DFT results

orthorhombic Zn3MgS4 [Pmn21, orthorhombic]; PBE+D3(BJ) (remark: doubtful: it includes the strain energy of another functional's geometry); formation energy -1.02 eV per atom
orthorhombic Mo3NbSe8 [Pmm2, orthorhombic]; DFT-PBE (remark: doubtful); DOS within ~0.4 eV of EF 0.280 states/eV per atom
tetragonal Cu3Sc [I4/mmm, tetragonal]; DFT-PBE; volume 14.4 Å³/atom
monoclinic Sn3MgO4 [Cm, monoclinic]; PBE+D3(BJ); formation energy -1.46 eV per atom
Cs2O [Fm-3m]; HSE06@PBE; calculated band gap Eg 3.28 eV; vs measured: Cs2O (R-3m): band gap 2.0 eV
rhombohedral ZnHgSe2 [R3m, rhombohedral], (0001) biaxial strain ε = -1% (a {111} plane of the underlying cubic structure); DFT-PBEsol; unit cell dimension a 4.108 Å; cell parameter along the c axis 20.72 Å
monoclinic ZnCaF4 [C2/c, monoclinic], neutral Vac_Zn, supercell of 24 atoms; DFT-PBEsol; calculated maximum gap around the Fermi energy 5.778 eV; calculated energy of the lowest unoccupied state relative to the highest occupied state 0.039 eV
tetragonal SnCdTl2Te4 [I-42m, tetragonal], (100)-oriented surface, d_slab = 8.7 Å; DFT-PBE; mean nearest-neighbour distance 2.986 Å; geometric slab thickness excluding atomic radii 7.489 Å; separation of the closest pair of atoms 2.780 Å
Hf3Ti3O [Cm]; MACE-MPA-0 (machine-learned potential); bulk elastic modulus 132 GPa
rhombohedral WTiAgNaO6 [R3, rhombohedral]; DFT-PBE; calculated band gap Eg 1.79 eV
rhombohedral PtRh [R-3m, rhombohedral], neutral Vac_Pt, supercell of 32 atoms; DFT (r2SCAN); mean outward relaxation of the nearest neighbours around the defect -0.059 Å; greatest distance moved by any host atom 0.093 Å
L12 Au3Pd [Pm-3m, cubic], (111)-oriented surface, d_slab = 9.3 Å; DFT-PBEsol; surface energy per unit area 1.19 J m-2
monoclinic HfSSe [C2/m, monoclinic], ultrathin sheet, 1-layer slab; SevenNet-l3i5+D3(BJ) (machine-learned potential); cleavage energy Ecl 0.40 J m-2
monoclinic ZnPd4Mn [P21/m, monoclinic], (010)-oriented surface, d_slab = 8.3 Å; DFT-PBE (remark: not the ground state); DOS within ~0.2 eV of EF 0.359 states/eV per atom; largest local magnetic moment (spin contribution) 4.080 μ_B
orthorhombic Cu4CoIrMoW [Amm2, orthorhombic]; PET-OMat-S (machine-learned potential); volume 13.2 Å³/atom
rhombohedral Ga2Sc2YN5 [R-3m, rhombohedral], Cd_Ga, 1 out of 6; DFT-PBE (remark: doubtful: it includes the strain energy of another functional's geometry); ΔE_sub 2.44 eV
Ga2CS [R3m]; PET-MAD-S 1.6 (machine-learned potential); c44 39.41 GPa
orthorhombic HgCuLiI4 [P222, orthorhombic]; PBE+D3(BJ); bulk elastic modulus 20 GPa
orthorhombic IrWO4 [Cmmm, orthorhombic], (010)-oriented surface, d_slab = 13.4 Å; PET-OMAD-S (machine-learned potential); surface energy per unit area 0.93 J m-2
baddeleyite-type TaNO, (001)-oriented surface, d_slab = 10.3 Å; HSE06@PBE; electron affinity χ 4.52 eV
wurtzite AlP, neutral Vac_Al, 36-site supercell, μ_Al at the Al-rich limit; rev-vdW-DF2 (remark: doubtful: it includes the strain energy of another functional's geometry); ΔEf 5.01 eV
SiC [P63/mmc], (10-10) surface, 4.9 Å film; DFT-PBE; electron affinity χ 5.74 eV; vs measured: SiC (4H, P63mc): electron affinity 3.2 eV
SnGeSeS, ultrathin sheet; DFT (LDA); electron affinity χ 4.24 eV
monoclinic As2Sb2SeTe5 [Pm, monoclinic], ultrathin sheet, 1-layer slab; PBE+D3(BJ) (remark: doubtful); electron affinity χ 4.03 eV